Calculated properties

double perovskite Sr2CoNbO6 [#225] / DFT-HSE06 / theoretical widest gap near the Fermi level 3.680 eV / theoretical gap between filled and empty levels 3.680 eV